| formula | symmetry | functional | bulk elastic modulus [GPa] |
|---|---|---|---|
| NdHf3S6 | Cmcm | r²SCAN+rVV10 | 74 |
| Mg7Ti9N16 | R-3m | r2SCAN | 228 |
| ScW2B6 | R-3m | r2SCAN | 281 |
| Sr2CdSb2 | Cmc21 | r²SCAN+rVV10 | 35 |
| Tb2Ni6GaAl9 | P6/mmm | PBEsol | 126 |
| CoMn5N4 | P4/mmm | r2SCAN | 139 |
| Ge6S7 | Cmcm | r²SCAN+D4 | 24 |
| CdZnAs2P2 | C2221 | r2SCAN | 54 |